| crystal | symmetry | system | method | remark | result |
|---|---|---|---|---|---|
| rhombohedral Mg₄ZnO₅ | R-3m, rhombohedral | - | DFT (PBE) | - | harmonic average of the effective mass of holes over crystal directions 1.257 m₀ |
| CdZnW2O8 | P2 | +1.6% biaxial strain in the (100) plane | DFT (PBE) | - | average volume per atom 13 Å^3/atom |
| trigonal Hg₄SSe₂Te | P3m1, trigonal | on the lattice of Cd4SSe2Te | Stillinger-Weber (force field) | without LO-TO splitting | top zone-centre optical mode 332 cm⁻¹ |
| orthorhombic Rb₂Au₂Hf₂PN₃ | Fmm2, orthorhombic | - | PET-OMAD-S (machine-learned potential) | - | E_f -0.5 eV per atom |